Y2Ir3Ge (P6_3/mmc, hexagonal), iridium-193 Mössbauer spectra by r²SCAN => quadrupole splitting (QS) at the Ir site -3.62 mm/s, electric field gradient V_zz at Ir -21.3 ×10²¹ V/m², (V_xx − V_yy)/V_zz at the Ir site 0.80
IrSe2Br12 (C2/m, monoclinic), iridium-193 Mössbauer spectra by r2SCAN+rVV10 => quadrupole splitting (QS) at the Ir site 4.49 mm/s, electric field gradient V_zz at Ir 25.5 ×10²¹ V/m², (V_xx − V_yy)/V_zz at the Ir site 0.96
Sr2MgIrO6 (I4/m, tetragonal), iridium-193 Mössbauer spectra by r²SCAN => quadrupole splitting (QS) at the Ir site 0.20 mm/s, electric field gradient V_zz at Ir 1.31 ×10²¹ V/m², (V_xx − V_yy)/V_zz at the Ir site 0.00
PdPtAuTe4 (Imma, orthorhombic), gold-197 Mössbauer spectra by r2SCAN+rVV10 => quadrupole splitting (QS) at the Au site 0.18 mm/s, electric field gradient V_zz at Au 1.63 ×10²¹ V/m², (V_xx − V_yy)/V_zz at the Au site 0.65
Fe2NiAuN (P4/mmm, tetragonal), gold-197 Mössbauer spectra by r²SCAN => quadrupole splitting (QS) at the Au site -0.16 mm/s, electric field gradient V_zz at Au -1.39 ×10²¹ V/m², (V_xx − V_yy)/V_zz at the Au site 0.75
SrLaAu (Cmcm, orthorhombic), gold-197 Mössbauer spectra by r²SCAN => quadrupole splitting (QS) at the Au site -1.67 mm/s, electric field gradient V_zz at Au -15.3 ×10²¹ V/m², (V_xx − V_yy)/V_zz at the Au site 0.42
CoRh2Ir (I-4m2, tetragonal), iridium-193 Mössbauer spectra by r²SCAN => quadrupole splitting (QS) at the Ir site 0.37 mm/s, electric field gradient V_zz at Ir 2.42 ×10²¹ V/m², (V_xx − V_yy)/V_zz at the Ir site 0.00
Pd4Au2Zn3 (C2/m, monoclinic), gold-197 Mössbauer spectra by r²SCAN => quadrupole splitting (QS) at the Au site -0.22 mm/s, electric field gradient V_zz at Au -1.99 ×10²¹ V/m², (V_xx − V_yy)/V_zz at the Au site 0.37
Cs4CuAuAs2 (C2/m, monoclinic), gold-197 Mössbauer spectra by r2SCAN+rVV10 => quadrupole splitting (QS) at the Au site -5.79 mm/s, electric field gradient V_zz at Au -54.6 ×10²¹ V/m², (V_xx − V_yy)/V_zz at the Au site 0.07
Co4RhIr (Immm, orthorhombic), iridium-193 Mössbauer spectra by r²SCAN => quadrupole splitting (QS) at the Ir site -0.65 mm/s, electric field gradient V_zz at Ir -4.21 ×10²¹ V/m², (V_xx − V_yy)/V_zz at the Ir site 0.09
V2AuGa (P4/nmm, tetragonal), gold-197 Mössbauer spectra by r²SCAN => quadrupole splitting (QS) at the Au site -0.62 mm/s, electric field gradient V_zz at Au -5.86 ×10²¹ V/m², (V_xx − V_yy)/V_zz at the Au site 0.00
CaYAuSe3 (Cmcm), 197Au Mössbauer spectrum by r²SCAN => quadrupole splitting (QS) at the Au site 1.39 mm/s, electric field gradient V_zz at Au 12.1 ×10²¹ V/m², (V_xx − V_yy)/V_zz at the Au site 0.69